Computed values

Within LAK with a full core hole on r2SCAN geometries, an O atom (neighbours Ga at 1.82 Å (which has 4 O), In at 2.13 Å (6 O), In at 2.19 Å (6 O); 3.36 Å from the defect) at an O vacancy (charge +2; the missing O was bonded to 1 In and 2 Ga; nearest metals In at 2.3 Å, Ga at 2.3 Å, Ga at 2.4 Å, In at 2.9 Å and In at 3.4 Å) in amorphous In-Ga-Zn oxide (In:Ga:Zn = 3:2:1) (1 eV broadening, energy scale calibrated to ZnO's measured peak) (remark: not checked against measurements; a learned potential made the glass; includes a lasting rearrangement of the glass) is found to have an O K-edge absorption cross section at the 1st of 5 peaks of 0.96 Mb, a σ_peak (O K-edge, 2nd of 5 peaks) of 0.96 Mb, a peak absorption cross section σ_peak at the oxygen K edge (3rd peak out of 5) of 0.76 Mb, a σ_peak (O K-edge, peak 4 of 5) of 0.40 Mb and a σ_peak (O K-edge, peak 5 of 5) of 0.36 Mb.

adsorbed Rh(acac)(CO)2 → adsorbed Rh(CO)2 + adsorbed acac on Rh(111) pre-covered by CO at 7.6 nm⁻² (1.57 nm² cell, acac: acetylacetonate) was studied in optB88-vdW//rev-vdW-DF2 (remark: the same calculation in rev-vdW-DF2 missed its lab check on clean surfaces' barriers; the barrier may be far too high, as the path may not begin at the reactant's lowest pose; the barrier may be far too high, as the top wasn't joined to the reactant; no saddle, as the path falls straight to the products), where its barrier along the proposed path, relative to the adsorbed reactant equals 1.48 eV and its apparent barrier along the proposed path, referenced to the gas-phase reactant equals -1.07 eV.

Within r2SCAN, a Ga atom (bonded to 4 O; 3.24 Å from the defect) at an O vacancy with one H 3.9 Å away (charge -1; as H on metal; the missing O was bonded to 2 Ga and 1 Zn; the metals nearest to the vacant site are Zn at 1.2 Å, Ga at 1.8 Å, Ga at 2.2 Å, Zn at 3.1 Å and Zn at 3.6 Å) in amorphous mixed oxide of indium, gallium and zinc in the atomic proportions 1:3:2 (remark: such values missed their lab check; a learned potential made the glass; metals trap two of the electrons, and in HSE06 such forms are almost never as stable as charge +1; includes a lasting rearrangement of the glass) is found to have a ⁷¹Ga quadrupolar coupling constant C_Q of -18.3 MHz and a quadrupolar asymmetry of 0.74.

gaseous Sn(OMe)4 (name: tetramethoxotin) was studied in binary-encounter-Bethe (BEB) theory on Hartree-Fock orbitals with an ωB97M-V threshold (remark: not checked against measurements), where its total electron impact ionisation cross-section at 12 eV equals 0.665 Å² and its total electron impact ionisation cross-section at 15 eV equals 2.25 Å².

Within PBEsol, the band of the symmetric C-H stretch of CH3 bonded to Si (2 modes per cell) at the reacting site after the step O-H* + SiMe3(NEt2) → O-SiMe2(NEt2)* + CH4 on α-cristobalite SiO2(101) with 4.9 single silanols per nm² (1.6 nm² cell) (remark: not checked against measurements; the product may have lower forms; rough, from few k-points) is found to have an infrared band strength per cell, summed over the two in-plane axes of 0.7 km/mol.

A hafnium dopant on a zirconium site paired with a nitrogen dopant on an oxygen site in baddeleyite (ZrO2) (charge +2, spin 1/2, on the O site with 3 Zr at a mean 2.09 Å, about C1 symmetry, nucleus: O with 3 Zr at 2.07 to 2.17 Å, 2.63 Å from the atom with the most spin) was studied in HSE06, where its p-orbital spin population in the atom's PAW sphere equals 0.023 electrons.

Boron diffusing interstitially in V2AlC (P6_3/mmc) (highest-energy transition state of (001) in-plane migration, B with 4 Al and 2 V neighbors) was studied in r2SCAN (remark: rough, from a coarse k-mesh), where its relaxation volume ΔV_rel equals 5.2 Å^3.

Within transition-state theory on PBEsol, a Bi adatom on W(211) (remark: the same calculation in r2SCAN+rVV10 missed its lab check on barriers) is found to have a hopping rate per path in the easiest direction at 25 °C of 2.7e+06 s⁻¹, a hopping rate per path in the easiest direction at 100 °C of 3.6e+07 s⁻¹, a hopping rate per path in the easiest direction at 250 °C of 6.8e+08 s⁻¹ and a hopping rate per path in the easiest direction at 400 °C of 3.5e+09 s⁻¹.

Within PBE0-D3(BJ)//ωB97X-D3(BJ), the gas-phase dissociative electron attachment e⁻ + Fe(C6H6)(C4H6) → Fe(C6H6)⁻ + 1,3-C4H6 (ligand: butadiene) (remark: not checked against measurements; the double hybrid and the other functionals disagree; a ground state's spin is unsure) is found to have a thermochemical reaction threshold ΔE(0 K) of 1.62 eV.

Within DD-PBE0 on HSE06 geometries, a niobium dopant on a silicon site in 4H-SiC (4H polytype, charge -1, spin 1, on the quasi-cubic site of Si, about C3v symmetry, nucleus: Nb with 5 C at 2.08 to 2.78 Å, part of the defect and with the most spin) (remark: not checked against measurements) is found to have a ⁹³Nb quadrupolar coupling constant (CQ) of -24.9 MHz.

Within HSE06 on r2SCAN+rVV10 geometries, gallium-doped Hf0.5Zr0.5O2, antipolar orthorhombic phase (Pbca), 12.5% of cation sites doped, 3.12% of oxygen sites vacant as compensation (coherent with the (001) plane of the polar phase at -2% biaxial strain, in its own most stable orientation, one SQS supercell (Hf14Zr14Ga4O62)) (remark: not checked against measurements) is found to have a computed energy gap (counting any defect levels) of 5.39 eV.

Within HSE06, N on O's site next to N on O's site in rutile GeO2 (P42/mnm) (charge -1, spin 1/2, about C1 symmetry, nucleus: N with 3 Ge at 1.82 to 1.83 Å, part of the defect, 2.7 Å from the atom with the most spin) is found to have a ¹⁴N isotropic hyperfine coupling constant of 8.79 MHz, a ¹⁴N dipolar HFCC A_dip (A∥ = A_iso + 2A_dip) of 4.76 MHz, a quadrupolar coupling constant CQ for nitrogen-14 of -3.83 MHz, a η_EFG of 0.06, a Voronoi spin population of the atom of 0.085 electrons and a s contribution to the site's PAW-sphere spin magnetisation of 0.004 electrons.

Cl on Se's site next to interstitial H in zinc-blende ZnSe (F-43m) (charge 0, C2v symmetry, local vibrational mode: the 3rd highest of 4, a bend or wag of H across its bonds to Zn and Zn) was studied in PBEsol at r2SCAN's lattice, where its harmonic wavenumber for a supercell of 64 lattice sites with single-k-point sampling equals 548 1/cm.

the gas-phase ion-pair formation e⁻ + Sb(tBu)Cl2 → SbCl2⁻ + tBu⁺ + e⁻ was studied in B2GP-PLYP-D3(BJ)//ωB97X-D3(BJ) (remark: not checked against measurements; a ground state's spin is unsure), where its thermochemical reaction threshold ΔE(0 K) equals 7.16 eV.

Within PBE0-D3(BJ)//ωB97X-D3(BJ), the gas-phase InF3 + SiH2Cl2 ligand-exchange product complex before dissociation into InHF2 and SiHCl2F (in the singlet electronic state) (remark: not checked against measurements) is found to have a H(298 K) − ΣH(free reactants, 298 K) of -162.5 kJ mol⁻¹.

an N vacancy near the interface of Si3N4 on GaN(1-100) (2.5 Å into the amorphous Si3N4 from interface 2, at a site bonded to 3 Si) was studied in HISS (remark: one site in one model; a metastable level in HSE06; the same calculation in HSE06 missed its lab check), where its thermodynamic charge-state transition energy (+2/+1) from the valence band top of GaN equals 1.06 eV.

Within PBEsol, the band of the symmetric Mo-N stretch of NH2 bonded to two Mo (one mode per cell) at the reacting site after the step NH3 → NH2* + H* (NH3 dissociates at a bond to H) on half a monolayer of O in threefold-hollow sites on Mo(110), 2×1 (1.1 nm² per periodic cell) (remark: such values missed their lab check in r2SCAN+rVV10; the product may have lower forms) is found to have a harmonic vibrational wavenumber ν̃ of 524 1/cm.

Within HSE06 ΔSCF on r2SCAN+rVV10 geometries, a C atom (in a molecule with no bond to the surface; bonded to 3 H and C; one of 3 alike) of intact adsorbed (2,4-dimethylpentadienyl)(ethylcyclopentadienyl)ruthenium on hydroxylated α-Al2O3(0001) (15.3 bridging OH/nm²) (at a coverage of 0.73/nm²) (remark: not checked against measurements) is found to have a core-level C 1s binding-energy shift (relative to C bonded to 3 H and C in gaseous Ru(EtCp)(dmpd), C-C 1.50 Å) of -0.66 eV.

Within PBEsol at r2SCAN's lattice, a silicon dopant on an aluminum site in AlAs (+1 charge state, Td symmetry) is found to have a mean bond length d_Si–As from the defect Si to its 4 nearest As atoms (64-atom host supercell, 1×1×1 k-mesh) of 2.397 angstrom.

Within HSE06, C on N's site next to Si on N's site in β-Si3N4 (P63/m) (charge +1, spin 1/2, on the N site with 3 Si at a mean 1.73 Å and the N site with 3 Si at a mean 1.73 Å, about C1 symmetry, nucleus: Si with 3 N at 1.71 to 1.72 Å and 1 Si at 2.21 Å, 2.21 Å from the atom with the most spin) (remark: this charge is never the stable one; the isotropic part lacks core polarization) is found to have an isotropic hyperfine interaction with the ²⁹Si nucleus of -20.7 MHz and an anisotropic ²⁹Si hyperfine constant b (A∥ = a + 2b) of -4.98 MHz.

Within r2SCAN+rVV10, the reaction In-O + HCl → In-Cl + H-O of one molecule with one In-O bond in In2O3 (amorphous) (before the molecule is introduced, representative 2.27 Å In–O bond, attacked In with 5 O neighbours, leaving O with 4 In at 89°, 92°, 115° to the bond) (remark: a learned potential made the glass) is found to have a Bader charge on In at the site of attack of 1.91 e and a Bader charge on the leaving O atom of -1.26 e.

A surface Zn atom (bonded to 3 O, and to C of the adsorbate; 0.3 Å above the adsorbate-free surface's top heavy atom) beside the adsorbed product of the step AlMe2(OiPr) → AlMe(OiPr)* + Me* on unfunctionalized (10-10) face of ZnO in the wurtzite structure (at a coverage of 0.75/nm²) was studied in HSE06 ΔSCF on r2SCAN+rVV10 geometries (remark: its lab check passed, but had no case like this; the product may have lower forms), where its ΔEB(Zn 2p3/2) relative to the substrate line equals -0.16 eV.

a bilayer of GaSe-type Ga2SSe (Se-Ga-Ga-S from the bottom) on PtSe2 in AbC BccB stacking (stacking listed bottom to top, anions in uppercase, layers strained to a common in-plane lattice constant) was studied in optB86b-vdW (remark: not checked against measurements), where its VBM energy with the top-side vacuum level set to zero equals -5.772 eV and its E_CBM w.r.t. the vacuum above the top surface equals -4.581 eV.

Within rev-vdW-DF2, the reaction Al(CH3)3* → Al(CH3)2* + CH3* on Al/Sc-terminated Al3Sc(111) precovered with 2.5 Me-amd per nm² (2.03 nm² cell, Me-amd: N,N'-dimethylacetamidinate) (remark: this method missed its lab check on clean surfaces' barriers; the barrier may be too high, as the path starts above the reactants' lowest state; the surface itself rearranges; the layer rearranges into a higher form than its reference, and a lower one may exist; the clean surface's cell may differ in width) is found to have a difference in gas-referenced transition-state energy between the covered and clean surfaces (covered − clean) of 0.54 eV.